the aqueous cleavage of the Hf-O bond of Hf(OH)3-OTi(OH)3 (a cluster model of doped or mixed HfO2) by HF with H3O⁺, 3 further explicit waters, etchant at 1 mol/L, its parts already together, a path on which the metal first binds the new group; PBE0-D3(BJ)/SMD//B3LYP-D4 (remark: this method missed its lab check; the change with temperature is unreliable; rough, as its top isn't a saddle; the metal has fewer neighbors than in many solids, so may react far more easily than its film; the metal may hold too few waters; ωB97M-V's barriers on metals are below measured ones; forms with a further bridge, which can be much lower, were left out); log10 of the Eyring rate per bond in s⁻¹ (80 °C, 1 mol/L of preassociated etchant) 3.8
wurtzite AlN alloyed with Gd at 16.7% of the cation sites, (0001) film, +2% epitaxial strain, one Al<sub>40</sub>Gd<sub>8</sub>N<sub>48</sub> SQS supercell, single-domain state; r²SCAN (remark: the same calculation in r2SCAN+rVV10 missed its lab check); piezoelectric constant d33,f of a clamped film (along its normal) 7.10 pm/V